compound	space group	case	functional	remark	result
α-quartz SiO2(0001), first with 9.7 F per nm², then with 2.8 HF per nm² adsorbed on top	-	reaction HF(g) → HF(surface, split or whole), surface unit cell of 1.44 nm²	HSE06//r2SCAN+rVV10	not checked against measurements; a rebuilt layer, which a real surface needn't reach	average ΔE of reaction over the coverage range from zero to the present coverage -0.43 eV; ΔE_r averaged over the coverage interval starting at 1.4 nm⁻² and ending at this coverage -0.48 eV
Si2H6(a) → SiH3SiH2(a) + H(a) on Si-terminated CoSi2(111) predosed to a coverage of 9.9 Cl atoms/nm²	-	1.12 nm² surface supercell	rev-vdW-DF2	this method missed its lab check on clean surfaces' barriers; the surface itself rearranges; the layer has a lower arrangement that the search missed; the layer rearranges into a higher form than its reference, and a lower one may exist; may include a further rebuilding of the surface; a lower path may have been missed	transition-state energy relative to the adsorbed reactant 1.83 eV
gaseous SiH(NiPr2)	-	name: (diisopropylamido)hydridosilicon	G0W0@ωB97X-D3(BJ)//ωB97X-D3(BJ)	not checked against measurements	BE of occupied level 16 (levels counted from the highest, degeneracies grouped) 20.1 eV; BE of occupied level 17 (levels counted from the highest, degeneracies grouped) 22.5 eV; BE of occupied level 18 (levels counted from the highest, degeneracies grouped) 23.6 eV; BE of occupied level 19 (levels counted from the highest, degeneracies grouped) 25.1 eV; BE of occupied level 20 (levels counted from the highest, degeneracies grouped) 27.9 eV
intact Si-O bond near the HfO2/Si interface on the (001) face	-	0.4 Å into the Si from interface 1, the upper (001) face of Si against HfO2, total charge 0, reaction: among the atoms of Si-O + HF, a step that breaks Si-O, Hf-O, O-Hf, O-H, Hf-F, Hf-O, O-Hf, Hf-O and Hf-F and forms Si-F, O-H, O-Hf, O-Hf, Hf-O, Hf-O and O-Hf	DFT (r2SCAN)	one path at one site in one model; may include a change elsewhere in the stack; not checked against measurements	reaction energy 2.28 eV
amorphous InGaZnO4 slab bearing 6.9 OH per square nanometer of surface	-	band of the bend of OH bonded to Ga and In (mixed with the bend of OH bonded to two Zn; the 3rd highest in wavenumber of 4 such; one mode per cell) at the reacting site before the step O-H* + MoO2Cl2 → O-MoO2Cl* + HCl, 1.2 nm² supercell	DFT-PBEsol	not checked against measurements; one small patch, and a learned potential made the glass	surface-normal component of the infrared intensity per cell 0.7 km/mol
diamond cubic Si	#227	Pt–F complex (Pt_Si–F_i), lowest formation energy configuration for each q	DFT (r2SCAN)	-	relaxation volume for q = +1, E_F at the VBM 7.3 Å^3; relaxation volume ΔV_rel of the +1 charge state, Fermi energy at the conduction band edge 4.4 Å^3; rate of change of the formation energy with equibiaxial tensile strain in (001), charge +1, Fermi level at the top of the valence band -56 meV/%; minimum ∂E_form/∂ε over orientations, uniaxial tension along [110] with lateral relaxation, charge state +1, Fermi level at E_v -85 meV/%; max. dE_f/dε over orientations (uniaxial stress ∥ [110], tensile ε > 0, q = +1, E_F = E_VBM) 33 meV/%
ZrSiO4	#141	vacancy–vacancy complex (V_O–V_Si), charge -3, spin 1/2, about Cs symmetry, nucleus: O with 2 Zr at 1.92 to 2.00 Å, 4.57 Å from the atom with the most spin	r2SCAN on HSE06 geometries	in a test radical the isotropic part was over 25% off the all-electron value	isotropic ¹⁷O HFCC -4.41 MHz; ¹⁷O dipolar hyperfine coupling T (A∥ = a_iso + 2T) -2.68 MHz
ZrB2	#191	AlB2 structure, under uniaxial tensile stress along [10-10]	DFT (r2SCAN)	-	true stress σ at a tensile strain of 1% 5.26 GPa; true stress σ at a tensile strain of 2.5% 12.5 GPa; true stress σ at a tensile strain of 5% 22.7 GPa; true stress σ at a tensile strain of 7.5% 28.9 GPa; true stress σ at a tensile strain of 8.8% 30.1 GPa; true stress σ at a tensile strain of 10% 30.8 GPa
bare Ir(111) slab	-	O atom (in C5H7CuO2; bonded to C and Cu; one of 2 alike) of the adsorbed product of the step Cu(acac)2 → Cu(acac)* + acac*, surface concentration Γ = 0.98 nm⁻²	PBEsol ΔSCF on r2SCAN+rVV10 geometries	not checked against measurements; the product may have lower forms	XPS chemical shift of O 1s vs. O bonded to 2 H in H2O(g) (adsorbate-free surface work function added) -3.20 eV
perovskite BaZrO3 with 1 Na for Ba and 1 F for O in 8 formula units	-	lowest arrangement found, stress-free, space group Amm2, pseudocubic axes a ≤ b ≤ c	DFT (LDA)	not checked against measurements; its symmetry isn't settled; includes local shifts around the defects	mean Zr polar displacement ⟨u_a⟩ 0.002 Å; average b-axis polar displacement of zirconium atoms 0.002 Å; average polar displacement of Zr along c 0.000 Å; ionic polarisation (point-charge model, formal valences) 0.3 μC/cm²
monoclinic ZrO2	P21/c	Sc on Zr's site next to interstitial H, charge -1, spin 1/2, about C1 symmetry, nucleus: Sc with 7 O at 2.09 to 2.23 Å and 1 H at 2.27 Å, part of the defect, 4.18 Å from the atom with the most spin	PBEsol on HSE06 geometries	not checked against measurements; this charge is never the stable one	scandium-45 quadrupole coupling constant (QCC) 5.89 MHz
Ni	#225	[010] step on the (100) surface, non-reconstructed (501) vicinal slab, 1 ML step height, 8.7 Å terrace width	DFT-PBEsol	the same calculation in r2SCAN+rVV10 missed its lab check	energy to form one repeat length of step edge 402 meV; step formation energy β per unit length 116.2 meV/Å
ferroelectric orthorhombic HfO2	-	Zr–H complex (Zr_Hf–H_i), charge +1, C1 symmetry, local vibrational mode: the 2nd highest of 3, a bend or wag of H across its bond to O	DFT (r2SCAN)	-	harmonic vibrational frequency 971 1/cm; ω_harm (¹⁶O→¹⁸O, one O at 0.97 Å from defect H) 969 1/cm
reaction of W(OH)Cl4 with H2O to form W(OH)2Cl3 and HCl in the gas phase	-	-	PBE0-D3(BJ)//ωB97X-D3(BJ)	the same calculation in ωB97M-V missed its lab check on transition metals' reaction enthalpies; strong spin-orbit coupling is left out	heat of reaction ΔH at 298 K -2.6 kJ/mol
perovskite BaZrO3:Al,F (1 Al_Zr + 1 F_O per 8 f.u.)	-	stress-free P4 cell, most stable ordering found, pseudocubic frame with a ≤ b ≤ c	DFT (LDA)	the same calculation in PBEsol on the r2SCAN+rVV10 structure missed its lab check; its symmetry isn't settled	optical relative permittivity parallel to a 4.77; ε^∞_bb 4.77; optical dielectric constant along the c axis 4.77
amorphous In-Zn oxide (In:Zn = 1:2)	-	Zn atom (bonded to 4 O; 3.45 Å from the defect) at an O vacancy holding one H (charge +1; as H on metal; the missing O was bonded to 3 In and 2 Zn; nearest metals Zn at 1.9 Å, In at 2.1 Å, In at 2.5 Å, In at 2.7 Å and Zn at 2.7 Å)	LAK on r2SCAN geometries	such values missed their lab check; a learned potential made the glass	⁶⁷Zn quadrupole coupling C_Q (eQV_zz/h) 23.3 MHz
NH-terminated TiN(111) (1 ML of NH on the sites of the next N layer)	-	Al atom (in AlCl2; bonded to 2 Cl, and to 2 N of the surface) of the adsorbed product of the step N-H* + AlCl3 → N-AlCl2* + HCl, surface concentration Γ = 1.08 nm⁻²	PBEsol ΔSCF on r2SCAN+rVV10 geometries	its lab check passed, but had no case like this; an idealized termination; its calibration, in a metal, may not carry over; the product may have lower forms	Al 2p3/2 binding energy (referenced to the Fermi level, calibrated to one measured line) 74.04 eV
rhombohedral perovskite LaAlO3	-	F–Mg complex (F_O–Mg_Al), lowest formation energy configuration for each q	DD-r2SCAN	rough, as the host's stress is far from linear; not checked against measurements	pressure dependence of the (+1/0) level above E_V, d(E_T − E_V)/dP -5 meV/GPa; pressure coefficient of E_C − ε(+1/0) -3 meV/GPa
amorphous In-Ga oxide (In:Ga = 1:1)	-	Ga atom (neighbours O at 1.89, 1.90, 1.92 and 1.92 Å; H at 1.74 Å; nearest metal In at 2.97 Å; 1.74 Å from the defect) at interstitial H (charge -1; as H on metal; nearest metals Ga at 1.7 Å, In at 1.9 Å, Ga at 2.9 Å, Ga at 3.0 Å and In at 3.5 Å)	HSE06 ΔSCF on r2SCAN geometries	not checked against measurements; a learned potential made the glass; usually not the lowest form at this charge; without the cell's charged background, about 0.2 eV higher per unit of positive charge	Ga 2p core-level shift (CLS) from the mean Ga binding energy in the pristine film -0.67 eV
Si52N56H16 model of Si-rich a-SiN:H with 13% hydrogen content	-	reaction Si-Si + NH3 → Si-NH2 + H-Si of one molecule with one Si-Si bond, at one 2.37 Å bond picked as typical, with the attacked Si bonded to 2 N and 2 Si, and the leaving Si to 1 H, 2 N and 1 Si at angles of 100°, 114° and 119° to the bond	r2SCAN+rVV10	the glass is a bond-switching model; other bonds change too; the highest of 2 saddles; a higher saddle may lie on the way	ZPE(TS) − ZPE(free gas) − ZPE(empty glass) 0.01 eV
glassy Ga2O3	-	reaction Ga-O + HF → Ga-F + H-O of one molecule with one Ga-O bond, lowest located in a site search for this bond type	PBE0-D3(BJ) on r2SCAN+rVV10 geometries	the same calculation in r2SCAN+rVV10 missed its lab check on reaction energies; a learned potential made the glass; the search is unsure in glasses with a metal; the attacked bond doesn't fully break	product-state energy with the free molecule plus empty glass as the zero of energy (negative = more stable) -1.62 eV
hydrolytic splitting of the Ge–Ge bond of the Ge model cluster GeH(GeH3)2-GeH3 in water with the help of NH3	-	microsolvated by 3 additional H2O, c(etchant) = 1 mol/L, direct path without an adduct	PBE0-D3(BJ)/SMD//B3LYP-D4	this method missed its lab check; the change with temperature is unreliable; ωB97M-V's barriers for Ge and SiGe are far above those from measured etch rates	log10 k (Eyring, per bond, k in s⁻¹, 80 °C, 1 M etchant) -8.7
reaction SiH3N(CH3)2* → N(CH3)2* + SiH3* on Si-terminated PtSi(011) (axes b < a < c) precovered with 3.8 PF3 per nm²	-	1.58 nm² surface supercell	RPBE//rev-vdW-DF2	the layer rearranges into a lower form than its reference; the barrier may be far too high, as the path may not begin at the reactant's lowest pose; counts from the reactant's rearranged layer; the top may be too high, as its layer is in a higher form than the reactant's; the reactant is unbound in this method, so this means little	transition-state energy relative to the adsorbed reactant 0.94 eV
unsupported 6-cation-layer ZrO2 (101) slab cleaved from the tetragonal P42/nmc phase	-	indexed on a 3.6 × 3.6 × 5.2 Å cell, with 2 H2O taken up on each face, doped with 2 Y for Zr and 1 O vacancy per 45 Å² cell, dopants in the second cation layer	r2SCAN+rVV10	not checked against measurements; includes a lasting rearrangement of the host; sensitive to the arrangement of H	change in the vacuum level difference across the slab relative to the undoped slab (surface closer to the dopants minus surface farther away) -0.76 eV
corundum (Al2O3)	-	Ga–vacancy complex (Ga_Al–V_Al), charge 0, spin 3/2, about C1 symmetry, nucleus: O with 4 Al at 1.86 to 2.07 Å, 5.56 Å from the atom with the most spin	PBEsol on HSE06 geometries	a state with opposed spins is lower; the ground state is unsure	isotropic ¹⁷O HFCC -8.27 MHz; ¹⁷O dipolar hyperfine coupling T (A∥ = a_iso + 2T) -8.59 MHz; e²qQ/h for ¹⁷O 3.31 MHz; Voronoi spin population of the atom 0.157 electrons
gaseous Ir(C9H15O2)3 (C9H15O2 has SMILES CCCCC(C(C)=O)=C(C)[O-])	-	from a hypothetical P-1 polymorph, 2 formula units per primitive cell, isotypic with the Co analogue	r2SCAN on an unrelaxed geometry taken from a crystal	-	S = 1 − S = 0 energy difference 204 kJ/mol
gas-phase ligand-exchange reaction SiBr4 + BCl3 → SiBr3Cl + BBrCl2	-	-	ωB97X-D3(BJ)	-	molar activation entropy from infinitely separated reactants along the singlet reaction path at 1 bar and 298 K -168.3 J/(mol K); ZPE contribution to ΔH‡ relative to the separated reactants on the singlet surface 1.0 kJ/mol
substitutional C on the Si site near the Al2O3/4H-SiC(0001) interface	-	Al2O3/4H-SiC(0001) (Si face) interface 1, site in the 4H-SiC 3.4 Å from the interface, 4 C neighbours	hybrid DFT (HSE06)	one site in one model; one charge is only metastable; this method missed its lab check; includes rebonding	optical transition level for charge -1 → 0 above E_V of 4H-SiC 2.01 eV; reorganization energy in the final charge state, q = -1 → 0 1.63 eV; ΔQ (0/-1) 4.7 amu^½ Å
the intermediate in the aqueous cleavage of the Hf-N bond of HfF3-NHHf(OH)3 (a cluster model of the oxidised surface of a nitride of Hf) by H3PO4	-	3 further explicit waters, etchant at 1 mol/L, a path on which the metal first binds the new group; at this point: with the bond whole and a new group other than water on the metal	ωB97M-V/SMD//B3LYP-D4	-	Wiberg bond order (WBO) of the hafnium–nitrogen bond to the leaving group 0.45; IAO atomic charge at the Hf centre 1.85 e; intrinsic atomic orbital (IAO) charge of the departing nitrogen -0.99 e
near-interface O interstitial in the o-Hf0.5Zr0.5O2(100)/a-Al2O3 stack	-	4.7 Å into the orthorhombic Hf0.5Zr0.5O2 from interface 2, bonded to 1 Hf + 2 Zr at charge 0, bonded to 2 Hf + 2 Zr at charge -2	hybrid DFT (HSE06)	one site in one model; a metastable level; the defect moves or rebonds away from this site; its depth differs with its charge; this method missed its lab check	vertical level for charge -1 → -2 above the VBM of orthorhombic Hf0.5Zr0.5O2 3.66 eV; reorganization energy in the final charge state, q = -1 → -2 1.88 eV; vertical level for charge -2 → -1 above the VBM of orthorhombic Hf0.5Zr0.5O2 0.39 eV; reorganization energy in the final charge state, q = -2 → -1 1.39 eV; ΔQ (-1/-2) 3.0 amu^½ Å
beta-Si3N4	-	Mg–P complex (Mg_Si–P_Si), lowest formation energy configuration for each q	hybrid DFT (HSE06)	the supercell may bias an open shell's anisotropy; not checked against measurements	thermodynamic transition level ε(0/-1) relative to the valence band maximum at a hydrostatic volumetric strain of -1.5% 0.899 eV; thermodynamic transition level ε(0/-1) relative to the valence band maximum at a hydrostatic volumetric strain of +1.5% 0.904 eV; ε(0/-1) − E_VBM at -2% biaxial (001) strain 0.818 eV; ε(0/-1) − E_VBM at +2% biaxial (001) strain 1.009 eV; thermodynamic transition level (0/-1) relative to the valence band maximum, uniaxial stress along [100] giving -1% strain, energetically preferred orientation 0.899 eV; thermodynamic transition level (0/-1) relative to the valence band maximum, uniaxial stress along [100] giving +1% strain, energetically preferred orientation 0.921 eV
clean InP(110) surface	-	reaction Sb(CH3)3(g) → Sb(CH3)2* + CH3* (dissociative adsorption; Sb(CH3)2 goes to the P atom and CH3 to the In atom) at two bonded surface atoms (bare In and bare P), 1.47 nm² surface cell	rev-vdW-DF2//r2SCAN+rVV10	r2SCAN+rVV10 missed its lab check on barriers; a higher saddle may lie on the way	intrinsic activation energy (adsorbed state to transition state) 1.78 eV; transition-state energy relative to the separated reactants 0.80 eV; reverse barrier 1.94 eV